Simulation summary

CdCl2-type NiI2 [R-3m] by revPBE+D3 (remark: D3 may have made this false) -> E_f -0.13 eV/atom [expt.: formation enthalpy = -23 kcal/mol, or -0.332 eV/atom (CdCl2 type, 298 K)]
InSb2Se4Br [C2/m] by RPBE (remark: it relaxed far from the starting structure) -> E_f -0.39 eV/atom
Ba3GeS5 [Pnma] by B3LYP -> E_f -1.83 eV/atom
hexagonal Ce7Ni3 [P63mc, #186] by RPBE -> E_f -0.19 eV/atom